r2SCAN gives Ir3GeSi2 [Pnma, #62] a crystal density of 13.41 g/cc, an E_hull (compound itself excluded from the hull) of 2 meV/atom, an atomization energy per atom of 6.37 eV/atom and a DOS at EF of 0.37 per eV per atom.
r²SCAN+rVV10 predicts that the (021) surface of Rb5CoSe4 [Cmc21] (remark: may be polar) has an E_surf of 0.31 J m-2.